thermal CoSi2 ALD on Si-terminated CoSi2(111) with the β-diketonate precursor Co(acac)2 pulsed before the co-reactant SiH3N(CH3)2, doses: 10 Pa for 2 s then 100 Pa for 10 s, with 5 s purges, acac: acetylacetonate; a mean-field microkinetic model on optB88-vdW//rev-vdW-DF2 (worse than guessing on published processes) (remark: this model missed its lab check; growth from the precursor alone may be false; the model has no sink for the precursor's carbon, so any that stays limits growth; saturation is unsure, as dense layers rebuild the surface; no growth of CoSi2, with solid SiO2 favoured; that may be false, as this functional puts deposition too far uphill); net per-cycle Si growth at 400 °C 0.00 atoms/nm²
thermal (non-plasma) ALD of TiSi2 on the Si/Ti-terminated C54-TiSi2(131) surface (lattice axes a < b < c), TiBr4 first, then SiH3Cl, doses: 10 Pa for 2 s then 100 Pa for 10 s, with 5 s purges; a mean-field microkinetic model on RPBE//rev-vdW-DF2 (worse than guessing on published processes) (remark: this model missed its lab check; saturation is unsure, as dense layers rebuild the surface; self-limited growth); net per-cycle Si growth at 300 °C 0.32 atoms/nm²; net per-cycle Ti growth at 300 °C 0.16 atoms/nm²
thermal ALD of ZrSi2 on ZrSi2(021) with Si termination (lattice axes c < a < b), ZrCl4 then SiH2Cl2, doses: 10 Pa for 2 s then 100 Pa for 10 s, with 5 s purges; a mean-field microkinetic model on RPBE//rev-vdW-DF2 (worse than guessing on published processes) (remark: this model missed its lab check; some by-products' volatility is assumed; saturation is unsure, as dense layers rebuild the surface; no growth of ZrSi2; that may be false, as this functional puts deposition too far uphill); net per-cycle Si growth at 100 °C 0.00 atoms/nm²; net per-cycle Zr growth at 100 °C 0.00 atoms/nm²; net per-cycle Si growth at 200 °C 0.00 atoms/nm²; net per-cycle Zr growth at 200 °C 0.00 atoms/nm²; net per-cycle Si growth at 300 °C 0.00 atoms/nm²; net per-cycle Zr growth at 300 °C 0.00 atoms/nm²
thermal ALD of Ti5Si3 on Si/Ti-terminated Ti5Si3(0001) from Ti(C6H6)2, then SiH2Cl2, doses: 10 Pa for 2 s then 100 Pa for 10 s, with 5 s purges; a mean-field microkinetic model on rev-vdW-DF2 (worse than guessing on published processes) (remark: this model missed its lab check; growth from the precursor alone may be false; the model has no sink for the precursor's carbon, so any that stays limits growth; some by-products' volatility is assumed; no growth of Ti5Si3, with solid TiCl3 favoured; that may be false, as this functional puts deposition too far uphill; the lack of growth may be false, as a ligand can't leave in the model); net per-cycle Si growth at 100 °C 0.00 atoms/nm²; net per-cycle Ti growth at 100 °C 0.00 atoms/nm²
thermal ALD of RhSi on Si-terminated MnP-type RhSi(011) (b < a < c) using RhCl3 followed by SiH3Cl, doses: 10 Pa for 2 s then 100 Pa for 10 s, with 5 s purges; a mean-field microkinetic model on RPBE//rev-vdW-DF2 (worse than guessing on published processes) (remark: this model missed its lab check; growth from the precursor alone may be false; some by-products' volatility is assumed; saturation is unsure, as dense layers rebuild the surface; unlimited, CVD-like growth from an endless supply of gas, off the film's composition); net per-cycle Si growth at 100 °C 0.019 atoms/nm²
thermal ALD of TiSi on Si-terminated TiSi(210) (axes b < c < a) from Ti(CH3)2Cp2, then Si2H6, doses: 10 Pa for 2 s then 100 Pa for 10 s, with 5 s purges; a mean-field microkinetic model on r²SCAN+rVV10//rev-vdW-DF2 (worse than guessing on published processes) (remark: this model missed its lab check; growth from the precursor alone may be false; the model has no sink for the precursor's carbon, so any that stays limits growth; no growth of TiSi, with solid SiC favoured; that may be false, as this functional puts deposition too far uphill); net per-cycle Si growth at 100 °C 0.00 atoms/nm²; net per-cycle Ti growth at 100 °C 0.00 atoms/nm²; net per-cycle Si growth at 200 °C 0.00 atoms/nm²; net per-cycle Ti growth at 200 °C 0.00 atoms/nm²; net per-cycle Si growth at 400 °C 0.00 atoms/nm²; net per-cycle Ti growth at 400 °C 0.00 atoms/nm²